When the point defect Ti_{Ga} in β-gallia [C2/m] (on the Ga site with 6 O neighbours at a mean 2.00 Å, net spin 0 μB at charge +1 and 1 μB at charge 0) is calculated with r²SCAN (remark: from an extrapolated curve; such barriers missed their lab check, and real ones can be far lower), the classical barrier for electron capture at charge state +1 (configuration-coordinate diagram) is 0.18 eV and the Marcus barrier for electron capture in charge state +1 is 0.19 eV.
We ran optB86b-vdW on r²SCAN geometries on vacancy-mediated migration of Sn in zirconium diboride [P6/mmm] (on Zr's site, paired with a vacancy of Zr) (remark: not checked against measurements; activation energies built on it missed their lab check) and found that its migration barrier within the (001) plane is 5.09 eV, its E_m (3D), upper bound is 8.57 eV and its E_saddle,max (solute hops) − E_min (solute–vacancy pair) is 0.74 eV.